DFT results

With r²SCAN, we obtain for the neutral In vacancy in NiAgIn4 (space group P4/mmm) (supercell of 24 atoms) an average outward relaxation of the first-neighbor shell around the defect of -0.068 angstrom and a max. displacement of host atoms of 0.573 angstrom.